DFT-r2SCAN predicts that Rb₂SnO₂ in P2₁2₁2₁ has a Li storage capacity down to 1.5 V of 0 mAh/g.
r²SCAN+DMFT at 600 K gives CrF₄ in C2/c a share of a single magnetic ion species in the poorer gap edge's states by dynamical mean field theory (DMFT) of 80 % and an average long-lived magnetic moment of the Cr atoms from DMFT of 1.96 μB.